crystal & symmetry & case & experimental value & theory & result \\
\hline
arsenopyrite-type cobalt diantimonide & - & (001) facet, 5.8 Å thin film & - & MACE-MPA-0 (machine-learned potential) & surface energy γ 0.77 J/m^2 \\
rutile hafnium(IV) oxide & - & (001) facet, 8.0 Å thin film & HfO2 (phase not stated): electron affinity 2.7 eV & DFT (PBEsol) & electron affinity χ 1.92 eV \\
Nb$_{2}$AsP & Pc, no. 7 & (010) facet, 4.8 Å thin film & - & DFT (PBEsol) & work function 4.63 eV \\
Ag$_{3}$Cu$_{3}$In$_{2}$ & Pmm2, no. 25 & - & - & MACE-MPA-0 (machine-learned potential) & formation energy per atom 0.03 eV/atom \\